RPBE + harmonic transition-state theory on rescaled r2SCAN geometries and vibrations gives an additional O atom in a-Ru<sub>50</sub>Ti<sub>50</sub> (mean over cells, no tunneling) (remark: not checked against measurements; for H in metallic glasses such barriers are mostly above the measured ones; a learned potential made the glass; may be off by several orders of magnitude) a log10 of the diffusion coefficient in m²/s at 25 °C of -35.4, a log10 of the diffusion coefficient in m²/s at 100 °C of -29.6 and a log10 of the diffusion coefficient in m²/s at 400 °C of -19.4.
PBEsol gives germanium at the coincidence-lattice interface of molybdenum (110) with the (0001) face of β-phase Si<sub>3</sub>N<sub>4</sub> (one solute atom per 1.05 nm², matched at 15:2 surface cells, rotated by 19.5°, Si3N4 strained by 3.6% and 1.5%) (remark: not checked against measurements; an idealized interface, with no sites tried inside the Si3N4) a ΔE<sub>seg</sub> for the most stable segregation site, bulk Mo substitutional reference (negative = attractive) of -0.82 eV.
r2SCAN+rVV10 gives one Se atom on free-standing monolayer h-BN with a single B vacancy whose 3 rim atoms are replaced by O (at the transition state for passing through) (remark: bonds of the sheet break open) a calculated zone-center energy gap in a periodic sheet of 71 atoms of 2.71 eV.
r²SCAN gives Ga on N's site in TaN [P-62m] a Ga Bader charge of -0.92 e, a Ga site moment, m(Ga) of 0 μ_B, a relaxation volume ΔV<sub>rel</sub> of 14.2 Å^3, a shortest gallium-tantalum distance of 2.29 Å and a shortest gallium-nitrogen distance of 2.85 Å.
ωB97X-D3(BJ) predicts that gaseous Pt(cod)(OH)2 (cod: 1,5-cyclooctadiene) has a net dipole moment of 4.20 D.
TASK predicts that a three-N-backbonded Ga dangling bond plus OH near the interface between SiO<sub>2</sub> and the polar faces of GaN (0.6 Å into the GaN from interface 1, the Ga face, (0001), of GaN against SiO2) (remark: one site in one model; shallow levels aren't counted; a lower structure may be missing; the passivant also bonds to other atoms) has a stable charge state q for E<sub>F</sub> anywhere in the GaN band gap of 0.00 e.
r2SCAN with HSE06 band edges predicts that Ar at an interstitial site in Al<sub>7</sub>GaN<sub>8</sub> [Cm, no. 8] (an ordered alloy, with the pure elements as reservoirs) (remark: a lower state may be missing; not checked against measurements) has an E<sub>form</sub> (E<sub>F</sub> at midgap) of 9.82 eV and a stable charge state q at midgap E<sub>F</sub> of 0.00 e.
BEEF-vdW + harmonic transition-state theory on rescaled rev-vdW-DF2 geometries and vibrations predicts that outward diffusion of boron at the Mo/Si-terminated tetragonal MoSi<sub>2</sub>(110) surface (1.9 B atoms/nm², from its most stable site 2.15 to 4.3 Å deep to that up to 2.15 Å deep) (remark: not checked against measurements; a lower minimum on the inner side makes the barrier from there higher; the saddle leads to a state with a displaced host atom) has a lg(k/s⁻¹) at 200 °C of 0.8, a lg(k/s⁻¹) at 300 °C of 3.0 and a lg(k/s⁻¹) at 400 °C of 4.5.
HSE06 predicts that H at an interstitial site complexed with La incorporated on the Al sublattice in corundum (Al<sub>2</sub>O<sub>3</sub>) (in its lowest form at each charge) (remark: not checked against measurements) has a ΔE<sub>form</sub> at ε<sub>vol</sub> = -1.5% (hydrostatic), q = -1, E<sub>F</sub> at VBM of 575 meV, a ΔE<sub>form</sub> at ε<sub>vol</sub> = +1.5% (hydrostatic), q = -1, E<sub>F</sub> at VBM of -564 meV, an E<sub>form</sub>(ε<sub>biax</sub> = -2%) − E<sub>form</sub>(ε<sub>biax</sub> = 0), (001) plane, q = -1, E<sub>F</sub> = E<sub>V</sub> of 1697 meV, an E<sub>form</sub>(ε<sub>biax</sub> = +2%) − E<sub>form</sub>(ε<sub>biax</sub> = 0), (001) plane, q = -1, E<sub>F</sub> = E<sub>V</sub> of -1853 meV, a change in defect formation energy at -1% strain under uniaxial stress along [100] for charge state -1, most favorable orientation, Fermi level at the VBM of 217 meV and a change in defect formation energy at +1% strain under uniaxial stress along [100] for charge state -1, most favorable orientation, Fermi level at the VBM of -416 meV.
DD-RSH-CAM predicts that Au on Mg's site in MgAl2O4 spinel [Fd-3m] has a minimum Au–O interatomic distance in charge state 0 of 1.99 Å, an Au displacement from the ideal lattice site, charge state 0 of 0.29 Å, a minimum Au–O interatomic distance in charge state -1 of 2.15 Å and an Au displacement from the ideal lattice site, charge state -1 of 0.01 Å.
r2SCAN ΔSCF predicts that N incorporated on the O sublattice complexed with Ca incorporated on the Hf sublattice in monoclinic HfO<sub>2</sub> [P2<sub>1</sub>/c, no. 14] (charge +3, on the O site with 3 Hf at 2.04 to 2.14 Å, atom: Ca with 6 O at 2.17 to 2.43 Å, part of the defect) (remark: such values missed their lab check, which had only other elements) has a Ca 2p core-level binding energy shift relative to substitutional Ca on the Hf site in charge state -2 of 1.83 eV, an initial-state term of ΔE<sub>B</sub>(Ca 2p) (reference: Ca on the Hf site, defect charge -2) of 1.81 eV and a final-state component of the Ca 2p CLS (vs. Ca_Hf with q = -2) of 0.02 eV.
HSE06-D3(BJ)//r2SCAN+rVV10 gives the reaction Zr(acnac)* + 3 F* → Zr vacancy + ZrF3(acnac)(g) (acnac = 4-iminopent-2-en-2-olate) at a top Zr atom (originally bonded to 6 F) on beta-ZrF<sub>4</sub> (100) (1.54 nm² cell) (remark: not checked against measurements) an E<sub>des</sub>(etch product) of 3.95 eV.
DD-r2SCAN gives Sn incorporated on the Si sublattice complexed with P incorporated on the Si sublattice in low quartz (O<sub>2</sub>Si) (net spin 1 μB at charge 0 and 0 μB at charge -1, in a metastable form at charge 0) (remark: one vibration describes it poorly; such barriers missed their lab check, and real ones can be far lower) an electron capture barrier E<sub>b</sub> (classical, CCD, initial charge state q = 0) of 1.38 eV and an E<sub>b</sub> (Marcus), electron capture, q = 0 of 0.43 eV.
rev-vdW-DF2 on r2SCAN+rVV10 geometries predicts that the reaction Ga-O + HCl → Ga-Cl + H-O of one molecule with one Ga-O bond in amorphous Ga2O3 (at one 1.85 Å bond picked as typical, with the attacked Ga bonded to 4 O, and the leaving O to 3 Ga at angles of 113° and 130° to the bond) (remark: the same calculation in r2SCAN+rVV10 missed its lab check on reaction energies; a learned potential made the glass; other bonds change too; the search is unsure in glasses with a metal; the molecule falls apart with no barrier; the attacked bond doesn't fully break; includes a lasting rearrangement of the glass) has a ΔE<sub>rxn</sub> (vs. free molecule + empty glass, negative = favourable) of 0.62 eV.
PBEsol ΔSCF on r2SCAN geometries predicts that an added C atom (bonded to 5 Mo at 1.96 to 2.50 Å; 0.3 Å outside the electrode's outer plane) at interstitial C (0.3 Å outside the electrode's outer plane) in a stack of Mo(110)/amorphous SiO<sub>2</sub>/Mo(110) with an excess of 1.8 O atoms nm⁻² (remark: atoms' shifts narrowly missed their lab check; one small model of the interface; the stack has a lower, rebuilt form; the oxide's binding energies are probably too high) has a Fermi-level-referenced C 1s binding energy (calibrated with one measured line) of 283.12 eV.
PBEsol ΔSCF on r2SCAN+rVV10 geometries predicts that an O atom (bonded to H and C; donating an H bond to O) of intact adsorbed acetylacetone (enol) on adsorbate-free Pd(111) (coverage 0.95 per nm²) (remark: not checked against measurements) has a core-level O 1s binding-energy shift (relative to O bonded to H and C in gaseous Hacac, after adding the adsorbate-free surface's work function) of -1.19 eV.
ωB97M-V//ωB97X-D3(BJ) predicts that the gas-phase dissociation Ti(CH2tBu)Cl3⁻ → TiCl3⁻ + CH2tBu (remark: not checked against measurements) has a reaction energy for dissociation at 0 K of 2.34 eV.
r2SCAN+rVV10//rev-vdW-DF2 gives SiH3SiH2 adsorbed on Mo(321) precovered with 3.6 N(CH3)2 per nm² (1.11 nm² cell) (remark: the same calculation in rev-vdW-DF2 missed its lab check on clean surfaces; an adsorbed state may be short-lived) a formation energy relative to SiH<sub>4</sub>(g) and H<sub>2</sub>(g) of -1.00 eV.
r²SCAN predicts that diffusion of the interstitial B along the (112)[1-10] symmetric tilt grain boundary in θ-CuAl2 (remark: not checked against measurements) has a ΔE<sub>m</sub> ([1-10]) of 1.05 eV, a ΔE<sub>m</sub> ([11-1]) of 0.86 eV, an excess migration barrier over bulk for the easiest direction of 0.57 eV and a migration barrier in the easiest direction minus the bulk's, plus the segregation energy of 0.58 eV.
HISS predicts that interstitial C atom in the vicinity of the a-HfO<sub>2</sub>/a-InGaZn<sub>4</sub>O<sub>7</sub> interface (1.1 Å into the amorphous InGaZn4O7 from interface 2, bonded to 3 O at charge +4, bonded to 1 In + 2 O at charge 0) (remark: one site in one model; one charge is only metastable; the glass itself may hold the carrier; includes a wider rearrangement of the stack; the defect moves or rebonds away from this site; not converged with the cell's size; an unsure charge correction; its depth differs with its charge; the same calculation in HSE06 missed its lab check) has a thermodynamic charge-state transition energy (+4/0) measured from the valence band top of amorphous InGaZn<sub>4</sub>O<sub>7</sub> of 3.76 eV.
transition-state theory on HSE06-D3(BJ)//r2SCAN+rVV10 predicts that the reaction F* + H* → HF(g) (recombinative desorption) at an adatom and the nearest rest atom (Si-F and Si-H) on otherwise clean adatom-terminated Si(111)(2×2) (1.54 nm² cell) (remark: r2SCAN+rVV10 missed its lab check on barriers; the products lie above the transition state) has a log₁₀ of the first-order rate constant for barrier crossing at 400 °C, in s⁻¹ of -7.4, a log₁₀ of the first-order rate constant for barrier crossing at 600 °C, in s⁻¹ of -2.6, a log₁₀ of the first-order rate constant for barrier crossing at 800 °C, in s⁻¹ of 0.4 and a log₁₀ of the first-order rate constant for barrier crossing at 1000 °C, in s⁻¹ of 2.5.
r²SCAN predicts that a Ga atom (bonded to 5 O; 3.61 Å from the defect) at interstitial H (charge +1; as a hydroxyl; nearest metals Ga at 2.4 Å, Ga at 2.4 Å, Ga at 2.8 Å, Ga at 3.0 Å and Ga at 3.1 Å) in amorphous oxide of Ga and Zn in the atomic ratio 5:1 (remark: such values missed their lab check; a learned potential made the glass) has a gallium-71 quadrupolar coupling C_Q of 21.0 MHz and a η<sub>Q</sub> of 0.43.
harmonic transition-state theory on optB88-vdW//rev-vdW-DF2 predicts that the reaction CH3CH2I* → C2H5* + I* on Ru(0001) precovered with 1.3 dmpd per nm² (1.59 nm² cell, dmpd: 2,4-dimethylpentadienyl) (remark: the same calculation in rev-vdW-DF2 missed its lab check on clean surfaces' barriers; any barrier to entering the layer is left out; further bonds break past the saddle) has a log10 of the probability of reaction per impinging gas molecule at 300 °C, provided the layer does not block it of 0.0.
r2SCAN+rVV10//rev-vdW-DF2 predicts that the SiH<sub>3</sub>Cl* → SiH<sub>3</sub>* + Cl* step on Si-terminated CoSi<sub>2</sub>(111) at a PF<sub>3</sub> precoverage of 1.8 nm⁻² (1.12 nm² cell) (remark: not checked against measurements) has a reaction energy with each species adsorbed separately of -0.81 eV.
LAK on r2SCAN geometries gives ZnTe (F-43m) with Br on 1.56% of the Te sites (2.8×10²⁰ cm⁻³) (periodic array of neutral dopants, at the undoped r2SCAN+rVV10 lattice, no spin-orbit coupling) (remark: the same calculation in HSE06 missed its lab check) an increase in the optical gap ΔE<sub>g</sub>,opt (undoped host, rigid bands, equal electron density) of 0.435 eV, an optical mass m<sub>opt</sub> of the unperturbed host bands filled to the same electron concentration of 0.234 m0 and a ħω_p (unscreened, undoped host in the RBA, equal electron density) of 1.28 eV.
r²SCAN gives a Ga atom (neighbours O at 1.86, 1.89 and 1.94 Å; H at 1.57 Å; nearest metal Ga at 2.78 Å; 1.57 Å from the defect) at an O vacancy holding one H (charge +1; as H on metal; the missing O was bonded to 2 Ga and 1 Zn; nearest metals Ga at 1.8 Å, Zn at 2.0 Å, Ga at 2.8 Å, Zn at 3.3 Å and Ga at 3.5 Å) in a-InGaZnO (In:Ga:Zn = 1:3:2) (remark: such values missed their lab check; a learned potential made the glass; includes a lasting rearrangement of the glass; the sign means little, as η is near 1) a gallium-71 quadrupolar coupling C_Q of -22.6 MHz and a η<sub>Q</sub> of 0.90.
PBEsol on r2SCAN+rVV10 geometries gives a polar Pca2_1 HfO<sub>2</sub>(001) slab between the Ti faces of two TiN(111) electrodes shorted together (8 cation planes thick, rock-salt TiN strained to fit the film, abrupt single-domain model, polarization counted from cubic fluorite) (remark: not checked against measurements) an electric field across the film thickness (negative when opposing the polarisation) of 0.8 MV/cm.
r²SCAN predicts that Ge migration by the vacancy mechanism in MoC [P-6m2] (on C's site, paired with a vacancy of C) (remark: this method missed its lab check) has an extrinsic diffusion activation energy (fixed vacancy concentration) of 2.66 eV.
HSE06-D3(BJ)//r2SCAN+rVV10 predicts that a neutral Al atom on Si's site in (2×1) phase of H-capped Si(001) (2.36 nm² cell) (remark: its k-points omit Γ, so the gap may be too wide) has a calculated gap of the thin slab with its surface states (with Al in the top atomic layer, without that site's H) of 1.74 eV, a highest occupied level of the slab (with Al in the top atomic layer, without that site's H, relative to vacuum) of -5.15 eV and a lowest unoccupied level of the slab (with Al in the top atomic layer, without that site's H, relative to vacuum) of -3.41 eV.
PBEsol ΔSCF on HSE06 geometries gives an O atom (bonded to 1 Ga at 1.81 Å, 1 In at 2.06 Å and 1 Zn at 2.08 Å; 4.4 Å from the defect's centre; 4.9 Å into the amorphous InGaZnO4 from the interface) at a Ga vacancy with added 2 H (charge +1; 2.0 Å into the amorphous InGaZnO4 from the interface) in a stack of amorphous Al2O3 on amorphous InGaZnO4 (remark: atoms' shifts narrowly missed their lab check; one small model of the interface; includes a wider rearrangement of the stack) a change in the same atom's O 1s binding energy on introducing the defect of 0.18 eV, an O 1s core-level shift in the initial-state approximation, with respect to the same atom in the absence of the defect of 0.08 eV and a final-state component of the O 1s CLS vs. the same atom in the defect-free cell of 0.10 eV.
r2SCAN with a full core hole predicts that an O atom (neighbours Ga at 1.89 Å (which has 4 O), Ga at 1.97 Å (4 O), In at 2.23 Å (6 O), In at 2.43 Å (5 O); 3.97 Å from the defect) at an O vacancy (charge +2; the missing O was bonded to 2 In and 2 Ga; nearest metals Ga at 2.0 Å, Ga at 2.1 Å, In at 2.6 Å, In at 2.7 Å and In at 3.6 Å) in amorphous oxide of In and Ga in the atomic ratio 3:1 (remark: such values missed their lab check; a learned potential made the glass) has an O K-edge XAS onset shift vs. the same atom in the defect-free structure of 0.27 eV and a centre-of-gravity shift of the O K-edge absorption spectrum with respect to the same atom in the defect-free cell of -0.21 eV.
r2SCAN+rVV10 on rescaled PBEsol geometries gives the (332) surface plane of NTi [Fm-3m, no. 225] (unreconstructed, vicinal to Ti-ended (111), lowest-energy edge termination in PBEsol at midway chemical potentials, whose least coordinated atom is Ti with 3 neighbours, with 0.67 more N atoms per period than the crystal and its terraces would have) (remark: not checked against measurements; run without spin, though a magnetic state lies lower) a surface energy per unit area (chemical potentials midway between the pure elements' limits) of 4.01 J m⁻².